Calculated properties

We ran LDA on Al3GaTe4 (Pm-3m) (remark: doubtful) and found that its excess enthalpy over a mechanical mixture of Fm-3m GaTe and Fm-3m AlTe is -6.949 meV/atom.

We ran MS2 on AlGaTe2 (P4/mmm) (remark: doubtful) and found that its excess enthalpy over a mechanical mixture of Fm-3m GaTe and Fm-3m AlTe is -9.721 meV/atom.

We ran LDA on AlGa3Te4 (Pm-3m) (remark: doubtful) and found that its excess enthalpy over a mechanical mixture of Fm-3m GaTe and Fm-3m AlTe is -6.205 meV/atom.